Relaxed structures from a DFT study of the gas-phase abstraction Ir(Me-amd)(CO)2 + CH3 → Ir(CH3NC(CH2)NCH3)(CO)2 + CH4; Me-amd: N,N'-dimethylacetamidinate

They can include metastable forms and fragments. Learned potentials proposed many of the starting structures.

A free molecule (6 C, 8 H, 1 Ir, 2 N and 2 O atoms, doublet), relaxed in ωB97X-D3(BJ):
19
pbc="F F F"
Ir -1.002 1.245 -0.298
C 1.462 -1.788 0.387
H 1.152 -2.811 0.171
H 2.417 -1.622 0.886
C 0.624 -0.681 0.029
N -0.572 -0.769 -0.569
C -1.256 -2.001 -0.869
H -0.609 -2.709 -1.416
H -2.12 -1.783 -1.512
H -1.634 -2.508 0.039
N 0.895 0.61 0.259
C 2.038 1.094 0.992
H 2.983 0.669 0.611
H 2.101 2.185 0.877
H 1.971 0.876 2.075
C -0.962 3.056 0.115
O -0.893 4.167 0.391
C -2.756 1.37 -0.897
O -3.84 1.398 -1.271

The reactants' complex (7 C, 12 H, 1 Ir, 2 N and 2 O atoms, doublet), relaxed in ωB97X-D3(BJ):
24
pbc="F F F"
Ir -1.345 1.362 -0.181
C -1.335 -1.709 -1.377
H -0.793 -2.241 -2.177
H -1.357 -2.359 -0.483
H -2.371 -1.573 -1.717
N -0.758 -0.414 -1.103
C 0.53 -0.187 -0.873
C 1.631 -1.198 -0.968
H 2.533 -0.75 -1.407
H 1.882 -1.543 0.049
H 1.332 -2.068 -1.566
N 0.697 1.075 -0.486
C 1.928 1.59 0.064
H 1.855 2.683 0.146
H 2.139 1.187 1.073
H 2.793 1.363 -0.582
C -3.191 1.193 -0.081
O -4.327 1.042 -0.028
C -1.413 3.013 0.663
O -1.41 4.031 1.192
C 0.257 -1.122 2.444
H 1.068 -0.908 3.145
H -0.022 -2.16 2.245
H -0.325 -0.307 2.006
